DFT results

With ωB97M-V/SMD//B3LYP-D4, we obtain for the aqueous oxidation of the Ge-Si bond of GeH2(OH)-SiH3 (a cluster model of SiGe) by ClO⁻ (3 further explicit waters, etchant at 1 mol/L, an alternative to the lowest path found, multistep oxidation) (remark: this method missed its lab check; only the oxidant's O transfer was searched, and its Cl transfer may be much faster; ωB97M-V's barriers for Ge and SiGe are far above those from measured etch rates) a Gibbs energy barrier at 25 °C (largest rise from the reactants or any minimum reached first) of 50.0 kJ/mol. Calculations on an Al atom (bonded to C, and to 3 Cu of the surface) of intact adsorbed AlMe on bare Cu(111) surface (adsorption density 1.14 nm⁻²) with r2SCAN on r2SCAN+rVV10 geometries yield a Bader charge of Al (ground state) of 1.75 e, a Bader charge of Al (with the core hole, counting its charge) of 0.73 e and an adsorbate's gain of Bader electrons with the core hole (which overstates the charge transfer) of 1.84. Calculations on diffusion of interstitial cobalt in niobium disilicide in P6₂22 with r²SCAN yield a magnetic moment of Co (at the transition state) of 1.03 μB, a relaxation volume (at the transition state) of 14.3 Å³, a shortest Co-Si distance (at the transition state) of 2.09 Å and a shortest Co-Nb distance (at the transition state) of 2.46 Å. With HSE06-D3//r2SCAN+rVV10, we obtain for iPrOH adsorbed on hydroxylated monoclinic HfO2(-111), with 2.3 terminal OH, 2.3 bridging OH and 2.3 H2O per nm² (undissociated, 0.76 molecules/nm²) (remark: not checked against measurements) an adsorption energy (negative if bound) of -1.26 eV. Calculations on the band of the C-C stretch of CH3 bonded to C (mixed with the antisymmetric Si-N stretch of NH bonded to two Si; the higher in wavenumber of 2 such; one mode per cell) at the reacting site after the step Ru(dmbd)(CO)3 → Ru(dmbd)(CO)2* + CO (dmbd = 2,3-dimethylbutadiene) on (0001)-oriented β-Si₃N₄ with 6.0 NH₂ and 6.0 NH surface species per nm² (cell area 1.5 nm²) with PBEsol (remark: such values missed their lab check in r2SCAN+rVV10; the product may have lower forms) yield a harmonic wavenumber of 907 cm-1. Calculations on the reaction Si-O + HCl → Si-Cl + H-O of one molecule with one Si-O bond in vitreous Hf₂Si₂O₅N₂ (one typical bond, r(Si–O) = 1.62 Å, CN(attacked Si) = 4 O, CN(leaving O) = 1 Si + 2 Hf, θ at O = 125°, 126° relative to the bond) with r2SCAN+rVV10 (remark: this method missed its lab check on reaction energies; a learned potential made the glass; other bonds change too; the search is unsure in glasses with a metal; the molecule falls apart with no barrier; the attacked bond doesn't fully break) yield a reaction energy (from the free gas and the empty glass, negative if favourable) of 2.56 eV. Calculations on the abstraction RhH(CO)₄(g) + Cl(g) → Rh(CO)₄(g) + HCl(g) with ωB97X-D3(BJ) yield a reaction entropy at 298 K and 1 bar of 27.5 J/(mol K) and a zero-point contribution to the reaction enthalpy of -6.2 kJ/mol. With DD-PBE0, we obtain for interstitial Cl in amorphous In-Ga-Zn oxide (In:Ga:Zn = 3:2:1) (remark: a learned potential made the glass; not checked against measurements; a lower hop is often missed; one hop doesn't show how mobile it is) a standard deviation over sites of the lowest single-hop barrier (charge -1, Cl moves to another place) of 0.60 eV. Calculations on an O atom (bonded to 3 In and 1 Zn; 3.86 Å from the defect) at an O vacancy holding two H (charge 0; as two H on metals; the missing O was bonded to 4 In; nearest metals In at 1.7 Å, In at 2.4 Å, In at 2.4 Å, In at 2.8 Å and Zn at 3.7 Å) in a-In-Zn-O (cation ratio In:Zn = 2:1) with HSE06 on r2SCAN geometries (remark: such values missed their lab check; a learned potential made the glass; includes a lasting rearrangement of the glass) yield a quadrupole coupling C_Q of ¹⁷O of 3.68 MHz. With PBEsol, we obtain for the band of the bend of SiH bonded to three Si (4 modes per cell) at the reacting site after the step SiH3CH3(g) → SiH3* + CH3* (at two bonded surface atoms (bare Si and bare Si)) on otherwise H-covered Si(110) (1.3 nm² cell) (remark: not checked against measurements; the product may have lower forms) an infrared intensity (per cell, field normal to the surface) of 1.9 km/mol. Calculations on the (C_Si–F_O) defect complex in α-quartz silica in P3₂21 (total magnetic moment 0 μB for q = +1 and 1 μB for q = 0, metastable configuration at q = 0) with r²SCAN (remark: such energies were too low in their lab check) yield a vertical emission energy if radiative (electron capture at charge +1) of 0.44 eV, a vertical photoionization energy (electron release from charge 0) of 4.85 eV, a vertical emission energy if radiative (hole capture at charge 0) of 1.75 eV and a vertical photoionization energy (hole release from charge +1) of 6.17 eV. With HSE06, we obtain for Au_Hf in HZO in Pc (polar orthorhombic phase, Hf and Zr in alternate (001) planes, charge -2, spin 1/2, about C1 symmetry, nucleus: O with 2 Zr at 2.13 to 2.19 Å, 1 Hf at 2.20 Å and 1 Au at 2.22 Å, 2.22 Å from the atom with the most spin) a net p spin on the atom (in its PAW sphere) of 0.072 electrons. With r²SCAN, we obtain for an In atom (bonded to 5 O at 2.05 to 2.30 Å) in amorphous In-Ga-Zn-O (In:Ga:Zn = 10:1:1) (defect-free quenched configuration #6) (remark: such values missed their lab check, which had only other elements; a learned potential made the glass) a quadrupole coupling C_Q of ¹¹⁵In of 337 MHz and a field-gradient asymmetry η of 0.68. With ωB97M-V//ωB97X-D3(BJ), we obtain for the gas-phase dissociation La(NH2)(OEt)2⁻ → La(OEt)2 + NH2⁻ (remark: not checked against measurements) a dissociation energy at 0 K of 3.55 eV. With HISS, we obtain for Mn_Si in 3C-silicon carbide in F-43m (total spin moment of 3 μB in the 0 charge state and 4 μB in the -1 charge state) (remark: such values missed their lab check) an emission width at 0 K (electron capture at charge 0) of 0.35 eV. Calculations on one impact of a neutral 15 eV Ar atom on monolayer of WS2 (incident along the normal, aimed at a point 0.1 Å from the highest atom, which is S, on a line that passes 0.10 Å from S at the top and 1.73 Å from W 1.6 Å below the top, slab at 0 K, at the moment of the greatest force on the projectile) with r2SCAN molecular dynamics (remark: one trajectory, not a mean) yield a force on the projectile of 17.8 eV/Å, a distance from the projectile to the nearest S atom of 1.80 Å, a depth of the projectile (below the host's highest atom, negative above it) of -1.56 Å and a kinetic energy of the projectile of 4.69 eV. With r2SCAN ΔSCF on HSE06 geometries, we obtain for an O atom (bonded to 2 In at 2.15 to 2.17 Å and 2 Hf at 2.22 to 2.33 Å; 4.5 Å from the defect's centre; 0.8 Å into the amorphous In3GaZn2O8 from the interface) at an O vacancy (charge +2; 0.1 Å into the amorphous HfO2 from the interface) in a stack of amorphous HfO2 on amorphous In3GaZn2O8 (remark: atoms' shifts narrowly missed their lab check; one small model of the interface; includes a wider rearrangement of the stack; atoms move off their sites) a core-level O 1s binding-energy shift (relative to the same atom without the defect) of 0.22 eV. With ωB97M-V//ωB97X-D3(BJ), we obtain for gaseous Mg(OH)(dmap) (name: (1-dimethylamino-2-propoxo)(hydroxo)magnesium) (remark: not checked against measurements; the ion is at best metastable; a dipole-bound anion wouldn't show in this basis) an adiabatic electron affinity of -0.24 eV. Calculations on pyridine adsorbed on hydroxylated α-Al2O3(1-102), with 4.1 terminal OH and 4.1 bridging OH per nm² (undissociated, 0.82 molecules/nm²) with HSE06-D3//r2SCAN+rVV10 (remark: not checked against measurements) yield an adsorption energy (negative if bound) of -1.66 eV. Calculations on the reaction La-O + CH3OH → La-OCH3 + H-O of one molecule with one La-O bond in vitreous LaAlO₃ (one reaction site selected for a low transition state, bond length 2.45 Å, 7 O on the attacked La, 1 Al and 2 La on the leaving O, angles to that bond at O of 96° and 122°) with r2SCAN+rVV10 (remark: a learned potential made the glass; other bonds change too; the molecule falls apart with no barrier; the attacked bond doesn't fully break; includes a lasting rearrangement of the glass) yield a zero-point correction to the reaction energy (from the free gas and the empty glass) of 0.07 eV. Calculations on a C atom (in CH3Cl2Si; bonded to 3 H and Si) of reacted SiMeCl3 (split into CH3Cl2Si (on O and Zr) and Cl (on Zr)) on bare monoclinic ZrO2(-111) (coverage 0.75 per nm²) with r2SCAN ΔSCF on r2SCAN+rVV10 geometries (remark: not checked against measurements; other products may be lower) yield a core-level C 1s binding-energy shift (relative to C bonded to 3 H and Si in gaseous SiMeCl3) of -0.94 eV, an initial-state part of the C 1s shift (relative to C bonded to 3 H and Si in gaseous SiMeCl3) of 0.09 eV and a final-state (screening) part of the C 1s shift (relative to C bonded to 3 H and Si in gaseous SiMeCl3) of -1.03 eV. With PBEsol, we obtain for monoclinic (P21/c) HfO2 with Gd on 6.25% of the cation sites and compensating vacancies on 1.56% of the O sites (clamped to the polar phase's (001) plane at 0% biaxial strain, in its own lowest orientation, one quasi-random Hf30Gd2O63 cell) (remark: not checked against measurements) an energy relative to the polar Pca21 film of -37.7 meV per formula unit. With HSE06, we obtain for interstitial H in amorphous Sn-Zn oxide (Sn:Zn = 1:1) (mean over sites) (remark: a learned potential made the glass; not checked against measurements; leaves out levels buried in the valence band, so may be too shallow; some of its traps are shallow in r2SCAN, and may ionise in a larger cell) a filled Kohn-Sham defect level relative to the conduction band minimum (charge -1, as a hydroxyl beside two trapped electrons) of -0.92 eV. With r²SCAN, we obtain for Pᵢ in titanium disilicide in Cmcm (P kicks out one Si and occupies its site, P2 partial pressure of 1 bar, neglecting compound formation) (remark: not checked against measurements; the lowest interstitial has a host atom off its site, which may take a high barrier to reach; in the undisturbed crystal it would dissolve less, bind to vacancies more strongly and perhaps move faster) a log10 of the solubility in P atoms per host atom (100 °C) of -52.2, a log10 of the solubility in P atoms per host atom (400 °C) of -30.9 and a log10 of the solubility in P atoms per host atom (800 °C) of -20.9.